Calculated properties

## amorphous oxide of Ga and Zn in the atomic ratio 1:5, O atom (bonded to 4 Zn; 3.33 Å from the defect) at interstitial H (charge -1; as H on metal; nearest metals Zn at 1.7 Å, Zn at 1.8 Å, Zn at 2.6 Å, Zn at 3.3 Å and Zn at 3.3 Å)
DFT-r2SCAN results
remark: such values missed their lab check; a learned potential made the glass; usually not the lowest form at this charge
quadrupole coupling C_Q of ¹⁷O: 1.64 MHz
field-gradient asymmetry η: 0.35